DFT results

formula & symmetry & system & theory & remark & result \\
\hline
B$_{4}$PAsSb$_{2}$ & R3m, rhombohedral & point defect As$_\text{Sb}^{0}$ (site 2 of 2), cell size N$_{atoms}$ = 32 & r2SCAN & - & average outward displacement of the defect's nearest neighbors -0.111 angstrom; greatest distance moved by any host atom 0.116 angstrom \\
Au$_{3}$PdMn$_{2}$ & Cmmm, orthorhombic & point defect Au$_\text{Pd}^{0}$, 36-atom supercell, referenced to the pure elements & r2SCAN & - & E$_{form}$ 0.57 eV \\
(101) Ni$_{8}$Ru surface & I4/mmm, tetragonal & 12.7 Å thin film & HSE06 & - & calculated band gap E$_{g}$ 0.00 eV \\
SnInSb & P3m1, trigonal & - & PBEsol & - & DOS near E$_{F}$ (about ±0.4 eV) 0.418 states/eV per atom \\
Na2CrO4 & I-42m & (100) surface, 8.3 Å film & optPBE-vdW & - & ionization potential 7.01 eV \\
(110) Ni$_{2}$V$_{3}$ surface & I4/mmm, tetragonal & 5.3 Å thin film & PBEsol & - & γ$_{surf}$ 2.98 J/m² \\
ZnAu$_{4}$LaMg$_{2}$ & R$\bar{3}$m, rhombohedral & - & r2SCAN & - & heat of formation -0.61 eV/atom \\
Ni$_{2}$Pt$_{3}$Pd$_{2}$ & Fmm2, orthorhombic & - & PBEsol & - & DOS near E$_{F}$ (about ±0.4 eV) 1.571 states/eV per atom; spin polarization near the Fermi level -21.26 %; max. atomic spin moment m$_{s}$ 0.725 Bohr magnetons \\
PtSrBa & F$\bar{4}$3m, cubic & point defect Al$_\text{Pt}$, 1 of 8 replaced & mBEEF & doubtful: it includes the strain energy of another functional's geometry & substitution energy E$_{sub}$ 2.25 eV \\
CdZn2Te3 & Imm2 & (010) surface, 19.7 Å film & r2SCAN & - & γ$_{surf}$ 0.30 J/m² \\
NbWMo2Se8 & Cm & neutral Se-on-Mo antisite (site 2 of 2), 24-atom cell & r2SCAN & - & DOS near E$_{F}$ (about ±0.4 eV) 0.423 states/eV per atom \\
(10$\bar{1}$0) SnPtLu surface & P$\bar{6}$2m, hexagonal & 12.8 Å thin film & r2SCAN & - & γ$_{surf}$ 1.43 J/m² \\
MnO2 & Fd-3m & neutral O vacancy, 24-atom cell, O-rich & PBEsol & not the ground state & E$_{form}$ 3.37 eV \\
SnGa$_{4}$In$_{3}$Ba$_{2}$ & P$\bar{4}$m2, tetragonal & - & r2SCAN & - & DOS near E$_{F}$ (about ±0.4 eV) 0.312 states/eV per atom \\
RhAsS & Pca21 & (010) surface, 17.3 Å film & HSE06 & - & calculated minimum direct energy gap 0.834 eV \\
In$_{6}$Pd & P4/mmm, tetragonal & point defect In$_\text{i}^{0}$, cell size N$_{atoms}$ = 28 & HSE06 & - & DOS near E$_{F}$ (about ±0.4 eV) 0.394 states/eV per atom \\